{"formula": "stannite Cu₂GeHgS₄", "case": "(100) biaxial strain, ε_∥ = +2%, ε_⊥ = 0", "xc": "DFT-PBEsol", "energy relative to the unstrained cell [meV/atom]": 7.421, "mean in-plane stress, positive in tension [GPa]": 3.050}
{"formula": "Al₄Co₅", "sg": "No. 139", "case": "(001) biaxial strain, ε_∥ = -4.5%, ε_⊥ = 0", "xc": "MEAM (force field)", "energy relative to the unstrained cell [meV/atom]": 62.37, "mean in-plane stress, positive in tension [GPa]": -19.79}
{"formula": "GeSi", "sg": "No. 115", "case": "(100) biaxial strain, ε = +1%", "xc": "GFN1-xTB (tight binding)", "energy relative to the unstrained cell [meV/atom]": 2.103, "mean in-plane stress, positive in tension [GPa]": 1.437}
{"formula": "LiCuZnHfS4", "sg": "P222", "case": "+1% uniaxial strain along [010]", "xc": "PET-MAD-S 1.6 (machine-learned potential)", "energy relative to the unstrained cell [meV/atom]": 0.227, "uniaxial stress, positive in tension [GPa]": 0.356}
{"formula": "Co₂FeRuY₄", "sg": "No. 6", "case": "(010) biaxial strain, ε = +0.75%", "xc": "MACE-MPA-0 (machine-learned potential)", "energy relative to the unstrained cell [meV/atom]": 0.794, "mean in-plane stress, positive in tension [GPa]": 0.797}
{"formula": "CoOSc₂", "sg": "No. 166", "case": "uniaxial [0001] strain of -2%", "xc": "PET-OMat-S (machine-learned potential)", "energy relative to the unstrained cell [meV/atom]": 2.892, "uniaxial stress, positive in tension [GPa]": -2.974}
{"formula": "Sn5Pb3Si2", "sg": "Imm2", "case": "-3% biaxial strain in the (010) plane", "xc": "SevenNet-0 (machine-learned potential)", "remark": "doubtful: it relaxed to a cell whose proportions differ from the given one's by over 8%", "energy relative to the unstrained cell [meV/atom]": 8.233, "mean in-plane stress, positive in tension [GPa]": -1.208}
{"formula": "rhombohedral Sb", "sg": "No. 166", "case": "applied [112̄0]–[0001] shear of +3%", "xc": "BEEF-vdW", "energy relative to the unstrained cell [meV/atom]": 1.965, "shear stress [GPa]": 0.627}
{"formula": "BiSb₃SeTe₅", "case": "2D slab, +1% in-plane uniaxial strain perpendicular to the shortest lattice vector", "xc": "MACE-MPA-0 (machine-learned potential)", "energy relative to the unstrained cell [meV/atom]": 0.397, "uniaxial stress, positive in tension [N/m]": 0.404}
{"formula": "As₄CsN₃O₆", "sg": "No. 191", "case": "applied [11̄00]–[112̄0] shear of +3.6%", "xc": "DFT-r2SCAN", "energy relative to the unstrained cell [meV/atom]": 2.999, "shear stress [GPa]": 1.508}
{"formula": "Bi2Se", "sg": "P-3m1", "case": "+1.5% shear strain between [11-20] and [1-100]", "xc": "GFN1-xTB (tight binding)", "energy relative to the unstrained cell [meV/atom]": 0.908, "shear stress [GPa]": 0.677}
{"formula": "HfIn₂MgO₆", "sg": "No. 148", "case": "under uniaxial strain of -1.5% in the [11̄00] direction, other dimensions fixed", "xc": "DFT-r2SCAN", "energy relative to the unstrained cell [meV/atom]": 2.716, "uniaxial stress, positive in tension [GPa]": -4.291}
{"formula": "BaH₅RhSr", "sg": "No. 44", "case": "uniaxial [100] strain of +2.4%", "xc": "vdW-DF-cx", "energy relative to the unstrained cell [meV/atom]": 1.279, "uniaxial stress, positive in tension [GPa]": 1.148}
{"formula": "CuAu-ordered CuInS₂", "sg": "No. 115", "case": "(001) biaxial strain, ε = +0.8%", "xc": "PET-OMAD-S (machine-learned potential)", "energy relative to the unstrained cell [meV/atom]": 0.577, "mean in-plane stress, positive in tension [GPa]": 0.554}
{"formula": "HgMg₆S₂Te₈Zn₃", "sg": "No. 8", "case": "(100) biaxial strain, ε = +2%", "xc": "DFT-r2SCAN", "energy relative to the unstrained cell [meV/atom]": 3.957, "mean in-plane stress, positive in tension [GPa]": 0.966}
{"formula": "σ-AlTa₂", "sg": "No. 136", "case": "(110) biaxial strain, ε = +2.4%", "xc": "PET-OMAD-S (machine-learned potential)", "energy relative to the unstrained cell [meV/atom]": 18.58, "mean in-plane stress, positive in tension [GPa]": 7.111}